Computed values

1. cubic Zn4B6O13 (space group I-43m), hydrogen in an interstitial position (H_i): DD-RSH-CAM (-/+) transition level above the valence band 5.68 eV, (-/+) transition level below the conduction band 1.90 eV
2. monoclinic BiMgVO5 (space group P2_1/c), bismuth-on-magnesium antisite (Bi_Mg): DFT-HSE06 (0/+) donor level above the valence band 3.86 eV, (0/+) donor level below the conduction band 0.53 eV
3. CuScHfS4 (space group Imma), Al on Hf's site: r2SCAN with HSE06 band edges (-/0) acceptor level above the valence band 0.01 eV, (-/0) acceptor level below the conduction band 0.89 eV
4. rhombohedral Bi3InO6 (space group R-3), indium self-interstitial (In_i): DFT-HSE06 (+/3+) transition level above the valence band 1.98 eV, (+/3+) transition level below the conduction band 1.40 eV